{"compound": "orthorhombic AcBrS", "space_group": "Pnma, no. 62", "method": "r²SCAN+rVV10", "mean atomic volume [Å³ per atom]": 28.5}